First-principles data

Within DFT (PBE), Fe2Co2PdNi3 (Pmm2) (+3% biaxial strain in the (001) plane, other dimensions held) is found to have a density of states within about 0.2 eV of the Fermi energy of 0.761 states/eV per atom, a spin polarisation in the vicinity of the Fermi level of -60.28 % and a largest on-site spin moment of 3.014 Bohr magnetons.
hexagonal InVP2Br2 (P-6m2, No. 187) (-3% [1-100] uniaxial strain) was studied in PBE+D3(BJ), where its density of states within about 0.2 eV of the Fermi energy equals 0.574 states/eV per atom, its strain energy per atom equals 3.454 meV per atom and its applied uniaxial stress (σ > 0 for tension) equals -1.570 GPa.
Within r2SCAN+rVV10, GeSi3C4 (Pmm2) (-2% biaxial strain in the (001) plane) is found to have a density of states within about 0.2 eV of the Fermi energy of 0.181 states/eV per atom, a strain energy per atom of 10.87 meV per atom and an average in-plane stress (tensile positive) of -7.969 GPa.
Within rev-vdW-DF2, MoTaS4 (P-6m2) (on the lattice of MoReS4) is found to have a density of states within about 0.2 eV of the Fermi energy of 0.391 states/eV per atom.
cubic RhAl3 (Pm-3m, No. 221) (+1% [111] uniaxial strain) was studied in DFT (PBEsol), where its density of states within about 0.2 eV of the Fermi energy equals 0.315 states/eV per atom, its Fermi-surface average of v_F equals 6.182 10⁵ m/s, its strain energy per atom equals 0.581 meV per atom and its applied uniaxial stress (σ > 0 for tension) equals 1.315 GPa.
Within DFT (PBEsol), monoclinic ZrTaSi2 (P21/m, No. 11) (-0.8% [001] uniaxial strain) is found to have a density of states within about 0.2 eV of the Fermi energy of 0.457 states/eV per atom, a strain energy per atom of 0.620 meV per atom and an applied uniaxial stress (σ > 0 for tension) of -1.567 GPa.
tetragonal PdPb2 (I4/mcm, No. 140) was studied in DFT (PBE), where its density of states within about 0.2 eV of the Fermi energy equals 0.516 states/eV per atom.
PdCoSi4 (P4/mmm) (+2.25% biaxial strain in the (001) plane) was studied in DFT (PBEsol), where its density of states within about 0.2 eV of the Fermi energy equals 0.206 states/eV per atom, its strain energy per atom equals 5.401 meV per atom and its average in-plane stress (tensile positive) equals 2.793 GPa.